When Mo substituting for Si at the (101) twin boundary in MnP-type NiSi (0.99 solute atoms per nm²) is calculated with RPBE (remark: not checked against measurements; a lower structure may exist), the minimum E_seg with respect to an equivalent bulk NiSi site (negative if bound) is -1.10 eV.